Within r²SCAN, He at an interstitial site (He_i) in orthorhombic Y4ZnSi3 (Pmm2) is found to have a binding energy of a single interstitial He atom of -1.42 eV, a volume occupied by a single inserted He atom of 3.2 Å³ and a ΔM_tot of the cell on adding one He atom of -0.39 μ_B.